formula; system; functional; remark; log10(uptake rate on H-terminated Si / uptake rate on SiO2) at 350 °C
dimerized Si(100) (2×1) with one Si-H bond on every dimer atom vs. a-SiO2 with [OH] = 4.1 nm⁻²; initial uptake of bis(cyclopentadienyl)dihydridomolybdenum with no inhibitor, precursor pressure of 10 Pa; transition-state theory on optB88-vdW//r²SCAN+rVV10 (no better than guessing on published processes); "r2SCAN+rVV10 missed its lab check on sticking probabilities; first steps on ideal surfaces, not a film's selectivity; one patch of a glass that a learned potential made; the slab has a lower form; this approach missed its lab check on selectivity; uptake on H-terminated Si is rough; uptake on SiO2 may be too high"; -8.3